Calculated properties

Formula, System, Functional, Zero-point vibrational energy [eV]
gaseous Mo(CO)5(thf)⁺, "doublet, cation of: pentacarbonyl(tetrahydrofuran)molybdenum", ωB97X-D3(BJ), 4.382
gaseous Se(NH2)(OtBu)⁻, "doublet, anion of: amido(tert-butoxo)selenium", ωB97X-D3(BJ), 4.079